First-principles data

With PBEsol, we obtain for a substitutional Sn impurity at the P site in GaBPSb [P3m1] (1 out of 9) a computed largest eigenvalue gap in the neighborhood of the Fermi level of 0.247 eV and a computed gap between the highest occupied and lowest unoccupied levels of 0.000 eV.

Calculations on As substituting for B in CuBC4N4 [P-43m] (1 in 4) with LDA yield a computed largest eigenvalue gap in the neighborhood of the Fermi level of 2.474 eV and a computed gap between the highest occupied and lowest unoccupied levels of 2.474 eV.